Simulation summary

At the r2SCAN+U level, Cu3CdMnSbO6 in C2 shows an average volume per atom of 13.4 Å³/atom.
At the r2SCAN+rVV10 level, Zn5CN2 in P3, No. 143 shows an average volume per atom of 12.5 Å³/atom.
At the HSE06 level, CsFeO2 in Pbca shows an average volume per atom of 18.5 Å³/atom.
According to HSE06+D3, Ge5Se4S in C2/m has an average volume per atom of 22.2 Å³/atom.
At the r2SCAN level, ScW4B in Pmmn, No. 59 shows an average volume per atom of 15.2 Å³/atom.
According to PBEsol, TiVMn3Sn in P3m1 has an average volume per atom of 13.1 Å³/atom.
According to r2SCAN+U, Mg4V3O7 in I4/mmm has an average volume per atom of 9.7 Å³/atom.
At the r2SCAN+U level, Cu4SiO6 in C222, No. 21 shows an average volume per atom of 10.9 Å³/atom.
According to r2SCAN+U, CuNiRu2O6 in P-1, No. 2 has an average volume per atom of 10.5 Å³/atom.
At the r2SCAN+rVV10 level, RbMgScS3 in Cmcm, No. 63 shows an average volume per atom of 24.4 Å³/atom.
According to r2SCAN, Al7C in P4/mmm, No. 123 has an average volume per atom of 16.6 Å³/atom.
At the r2SCAN+rVV10 level, Sc2Si2N4Se in P2_1/c, No. 14 shows an average volume per atom of 13.0 Å³/atom.